Simulation summary

Within r2SCAN-D4//ωB97X-D3(BJ), the gas-phase dissociation ScH(OiPr)2 → ScH(OiPr) + OiPr (remark: not checked against measurements) is found to have a bond dissociation energy at 0 K of 4.93 eV.

H atom loss from gaseous MgH(NiPr₂) to form Mg(NiPr₂) was studied in PBE0-D3(BJ)//ωB97X-D3(BJ) (remark: not checked against measurements), where its bond dissociation energy at 0 K equals 2.85 eV.

Within ωB97M-V//ωB97X-D3(BJ), the gas-phase dissociation V(SMe)4 → V(SMe)3 + SMe (remark: not checked against measurements) is found to have a bond dissociation energy at 0 K of 2.33 eV.

the gas-phase dissociation GaCl2(hmds) → GaCl2 + hmds (hmds: bis(trimethylsilyl)amido) was studied in PBE0-D3(BJ)//ωB97X-D3(BJ) (remark: not checked against measurements), where its bond dissociation energy at 0 K equals 3.82 eV.

Within PBE0-D3(BJ)//ωB97X-D3(BJ), the gas-phase dissociation FeCpMe(CO)2 → FeMe(CO)2 + Cp (remark: not checked against measurements; the double hybrid and the other functionals disagree; a ground state's spin is unsure) is found to have a bond dissociation energy at 0 K of 3.33 eV.

Within PBE0-D3(BJ)//ωB97X-D3(BJ), the gas-phase dissociation TaO(OH)(OtBu)2 → TaO(OH)(OtBu) + OtBu (remark: not checked against measurements) is found to have a bond dissociation energy at 0 K of 5.03 eV.

Within CCSD(T)//ωB97X-D3(BJ), the gas-phase dissociation FeCp(NH2) → FeCp + NH2 (remark: not checked against measurements; a ground state's spin is unsure) is found to have a bond dissociation energy at 0 K of 3.68 eV.

the PCl₂ + NiPr₂ dissociation channel of the isolated PCl₂(NiPr₂) molecule was studied in r2SCAN-D4//ωB97X-D3(BJ) (remark: not checked against measurements), where its bond dissociation energy at 0 K equals 2.76 eV.

Within PBE0-D3(BJ)//ωB97X-D3(BJ), the gas-phase dissociation Ni(vtms)(CO)3 → Ni(vtms)(CO)2 + CO (vtms: vinyltrimethylsilane) (remark: not checked against measurements) is found to have a bond dissociation energy at 0 K of 0.68 eV.

Within r2SCAN-D4//ωB97X-D3(BJ), the gas-phase dissociation TaCl4(Me-amd) → TaCl3(Me-amd) + Cl (Me-amd: N,N'-dimethylacetamidinato) (remark: not checked against measurements) is found to have a bond dissociation energy at 0 K of 4.06 eV.

the gas-phase dissociation MnCp(C2Me2)(CO) → MnCp(CO) + MeC≡CMe (C2Me2: 2-butyne) was studied in r2SCAN-D4//ωB97X-D3(BJ) (remark: not checked against measurements; a ground state's spin is unsure), where its bond dissociation energy at 0 K equals 1.51 eV.

the gas-phase dissociation Rh(NH2)(chd) → Rh(NH2) + chd (chd: 1,3-cyclohexadiene) was studied in CCSD(T)//ωB97X-D3(BJ) (remark: not checked against measurements; some of this molecule's thresholds have a large triples correction), where its bond dissociation energy at 0 K equals 3.33 eV.

Within r2SCAN-D4//ωB97X-D3(BJ), the gas-phase dissociation SeMe(NHtBu) → SeMe + NHtBu (remark: not checked against measurements) is found to have a bond dissociation energy at 0 K of 2.11 eV.

the gas-phase dissociation SnMe3(iPr) → SnMe2(iPr) + CH3 was studied in CCSD(T)//ωB97X-D3(BJ) (remark: not checked against measurements), where its bond dissociation energy at 0 K equals 2.99 eV.

the gas-phase dissociation MoCl4(thf)2 → MoCl3(thf)2 + Cl (thf: tetrahydrofuran) was studied in ωB97M-V//ωB97X-D3(BJ) (remark: not checked against measurements), where its bond dissociation energy at 0 K equals 2.83 eV.

Within CCSD(T)//ωB97X-D3(BJ), Cl atom loss from gaseous AlCl₂(OCH₂CF₃) to form AlCl(OCH₂CF₃) (remark: not checked against measurements) is found to have a bond dissociation energy at 0 K of 5.11 eV.

H atom loss from gaseous BH₂(NiPr₂) to form BH(NiPr₂) was studied in r2SCAN-D4//ωB97X-D3(BJ) (remark: not checked against measurements), where its bond dissociation energy at 0 K equals 4.27 eV.

Within r2SCAN-D4//ωB97X-D3(BJ), the Cr(CO)₄ + NH₃ dissociation channel of the isolated Cr(CO)₄(NH₃) molecule (remark: not checked against measurements) is found to have a bond dissociation energy at 0 K of 1.43 eV.

Within r2SCAN-D4//ωB97X-D3(BJ), the gas-phase dissociation Ti(tBu)(OMe)3 → Ti(OMe)3 + tBu (remark: not checked against measurements) is found to have a bond dissociation energy at 0 K of 2.03 eV.

Within CCSD(T)//ωB97X-D3(BJ), the gas-phase dissociation ZnCl2(SMe2) → ZnCl2 + Me2S (remark: not checked against measurements) is found to have a bond dissociation energy at 0 K of 0.78 eV.

the gas-phase dissociation Ni(CO)2(CNMe) → Ni(CO)(CNMe) + CO (CNMe: methyl isocyanide) was studied in CCSD(T)//ωB97X-D3(BJ) (remark: not checked against measurements; some of this molecule's thresholds have a large triples correction), where its bond dissociation energy at 0 K equals 1.36 eV.

the gas-phase dissociation NbF5(NCMe) → NbF5 + MeCN (NCMe: acetonitrile) was studied in B2GP-PLYP-D3(BJ)//ωB97X-D3(BJ) (remark: not checked against measurements), where its bond dissociation energy at 0 K equals 0.91 eV.

Within ωB97M-V//ωB97X-D3(BJ), the gas-phase dissociation ScEt2(OH) → ScEt2 + OH (remark: not checked against measurements) is found to have a bond dissociation energy at 0 K of 5.68 eV.

Within B2GP-PLYP-D3(BJ)//ωB97X-D3(BJ), the LaCl₂ + NiPr₂ dissociation channel of the isolated LaCl₂(NiPr₂) molecule (remark: not checked against measurements) is found to have a bond dissociation energy at 0 K of 3.88 eV.